Simulation summary

Compound, Symmetry, Case, Method, Electronic DOS in a window of about ±0.2 eV centered on the Fermi energy [states/eV per atom], Largest local magnetic moment (spin contribution) [μB]
Ni5Si, Cmmm, "(010) surface, 10.2 Å film", GGA-PBEsol, 1.167, 0.213